HSE06 ΔSCF on r²SCAN+rVV10 geometries predicts that a surface O atom (bonded to H and Hf, and to Hf of the adsorbate; donating an H bond to O; 2.7 Å below the adsorbate-free surface's top heavy atom) beside the adsorbed product of the step O-H* + O-HfCl3* → (O)2HfCl2* + HCl (earlier: HfCl4 binds at O-H and loses Cl as HCl) on a-HfO₂ (6.7 OH/nm²) (coverage 0.84 × 10¹⁴ cm⁻²) (remark: its lab check passed, but had no case like this; one small patch, and a learned potential made the glass; the product may have lower forms) has a core-level O 1s binding energy (from the vacuum level of the adsorbate-free surface, calibrated to one measured line) of 535.56 eV and a core-level O 1s binding-energy shift (relative to the substrate's own line) of 1.21 eV. PBEsol ΔSCF on r²SCAN+rVV10 geometries predicts that a surface O atom (bonded to 2 H and Al; donating an H bond to O; 0.3 Å below the adsorbate-free surface's top heavy atom) beside intact adsorbed pyridine on hydroxyl-terminated alpha-Al₂O₃(0001) with 5.1 terminal and 5.1 bridging OH groups per square nanometer (coverage 0.73 × 10¹⁴ cm⁻²) (remark: a bond of the surface opens) has a core-level O 1s binding energy (from the vacuum level of the adsorbate-free surface, calibrated to one measured line) of 539.17 eV and a core-level O 1s binding-energy shift (relative to the substrate's own line) of 2.66 eV.